First-principles data

Compound & Case & Method & Remark & Result \\
\hline
the reaction SiH3N(CH3)2* → SiH2N(CH3)2* + H* on Si-terminated CoSi2(111) precovered with 4.0 (Cp) per nm² & 1.49 nm² cell & rev-vdW-DF2 & the layer has a lower arrangement that the search missed; the saddle has no imaginary mode on a rigid slab; the layer rearranges into a higher form than its reference, and a lower one may exist & transition-state Si–H bond length for the bond being broken 2.61 Å; Bader charge on the adsorbate in the transition state (net) -0.39 e; zero-point energy correction to the forward activation energy -0.07 eV \\
SiH₃Cl(ad) → SiH₂Cl(ad) + H(ad) on RuSi(110) (CsCl prototype, Ru/Si-terminated) with TMM precoverage 2.1 nm⁻² & 0.97 nm² cell, tmm: trimethylenemethane & rev-vdW-DF2 & - & transition-state Si–H bond length for the bond being broken 3.29 Å; magnitude of the TS imaginary frequency with the slab atoms held fixed 494 cm-1; Bader charge on the adsorbate in the transition state (net) -0.15 e; zero-point energy correction to the forward activation energy -0.06 eV \\